GGA-PBEsol predicts that TbTe2 (P4/nmm) (+1.5% biaxial strain in the (001) plane) has an a of 4.425 Å, a lattice parameter c of 8.812 Å, a ρ of 7.971 g/cm3, an avg. NN distance rNN of 3.141 Å, a shortest center-to-vertex distance in the Te coordination polyhedron of 3.129 Å and a longest center-to-vertex distance in the Te coordination polyhedron of 3.282 Å.
PET-MAD-S 1.6 (machine-learned potential) gives Na4SSe (P4/mmm) ((001) in-plane biaxial strain of +1%) (remark: without LO-TO splitting) a highest optical phonon frequency at Γ of 238 cm-1.
PW91 gives zinc-blende ZnTe ((001) in-plane biaxial strain of +0.5%) a theoretical band gap of 0.98 eV. In experiments on unstrained ZnTe (zincblende, F-43m), the band gap is 2.3 eV.
GGA-PBE predicts that W5TaCN5 (P3m1) has a DOS within ~0.4 eV of EF of 0.401 states/eV per atom.
PET-MAD-S 1.6 (machine-learned potential) gives Sn4S5Se2Te (Cm) ((001) in-plane biaxial strain of +0.75%) a ΔE vs. the undeformed cell of 0.861 meV atom⁻¹ and an average in-plane stress (σxx + σyy)/2 (tensile > 0) of 0.700 GPa.
GGA-PBEsol predicts that a sheet of SnHfSe2Te2 (biaxial in-plane strain ε = +0.5%) (remark: doubtful) has a workfunction of 5.37 eV.
r²SCAN+rVV10 gives Al3FeLu2 (R-3m) a formation energy from the elements of -0.45 eV/atom.
GGA-PBE gives Pb2SiGe3 (Cm) a mean atomic volume of 29.0 Å³/atom.
GGA-PBEsol predicts that C15 Al2Ca has an a of 7.943 Å, a ρ of 2.493 g/cm3, an avg. NN distance rNN of 2.970 Å, a shortest center-to-vertex distance in the Ca coordination polyhedron of 3.293 Å and a longest center-to-vertex distance in the Ca coordination polyhedron of 3.440 Å. Measurements on Al2Ca (Fd-3m) find a = 8.04 Å (C15 (Cu2Mg type), diffraction) and a density of 2.405 g/cm³ (X-ray density).
DFT-LDA predicts that AlInN2 (P-6m2) has a mean atomic volume of 12.2 Å³/atom.
GGA-PBE gives AlCo (P-6m2) a mean atomic volume of 12.3 Å³/atom.
LAK predicts that SnAl2HfO6 (P4/mmm) has an electron band mass of 0.57 m_e.